Simulation summary

PdPtSe2S2, sheet, uniaxial strain εxx = +1.5%, x ∥ shortest lattice vector
functional: PBEsol
in-plane transverse strain: -0.057 %

ordered Hf0.5Zr0.5S2, sheet, uniaxial strain εxx = +1.6%, x ∥ shortest lattice vector
functional: PBEsol
in-plane transverse strain: -0.306 %

In4TeSeS2, sheet, uniaxial strain of +2% in the sheet plane, transverse to the shortest primitive vector
functional: r²SCAN
in-plane transverse strain: -0.517 %

ordered Hf0.5Zr0.5O2, sheet, uniaxial strain of +1% in the sheet plane, transverse to the shortest primitive vector
functional: PBEsol
in-plane transverse strain: -0.221 %

Bi3SbTe6, sheet, +1% uniaxial strain along a shortest lattice vector
functional: r²SCAN
in-plane transverse strain: -0.215 %

germanium monoselenide, sheet, uniaxial strain εxx = +2.4%, x ∥ shortest lattice vector
functional: PBEsol
in-plane transverse strain: -1.549 %

ordered PbS0.5Se0.5, sheet, uniaxial strain of -2% in the sheet plane, transverse to the shortest primitive vector
functional: PBE
in-plane transverse strain: 0.905 %

NbMoS4, sheet, uniaxial strain of +2% in the sheet plane, transverse to the shortest primitive vector
functional: PBEsol
in-plane transverse strain: -0.489 %

ordered WS1.5Se0.5, sheet, uniaxial strain εxx = +2%, x ∥ shortest lattice vector
functional: PBE
in-plane transverse strain: -0.431 %

V2MoO8, sheet, uniaxial strain εxx = -0.5%, x ∥ shortest lattice vector
functional: r²SCAN
in-plane transverse strain: 0.270 %

HfNbSeSTe2, sheet, uniaxial strain of +4.8% in the sheet plane, transverse to the shortest primitive vector
functional: PBEsol
in-plane transverse strain: -1.289 %

ordered W0.5Mo0.5S2, sheet, uniaxial strain of -1% in the sheet plane, transverse to the shortest primitive vector
functional: r²SCAN
in-plane transverse strain: 0.246 %

WVSe2Te2, sheet, +1.5% uniaxial strain along a shortest lattice vector
functional: PBEsol
in-plane transverse strain: -0.286 %

vanadium(III) oxybromide, sheet, uniaxial strain εxx = +2%, x ∥ shortest lattice vector
functional: PBE
in-plane transverse strain: -0.722 %

TiSTe, sheet, +1.5% uniaxial strain in its plane, at right angles to a shortest lattice vector
functional: PBEsol
in-plane transverse strain: -0.236 %

W2MoS5Se, sheet, uniaxial strain εxx = +1%, x ∥ shortest lattice vector
functional: PBEsol
in-plane transverse strain: -0.200 %